Calculations on the point defect $\mathrm{In_{Ge}}^{×}$ (site 3 of 3) in tetragonal Ba$_2$InGa$_3$Ge$_4$ (space group P$\bar{4}$m2, no. 115) (30-atom supercell) with TM yield a DOS near E$_F$ (about ±0.4 eV) of 0.320 states/eV per atom.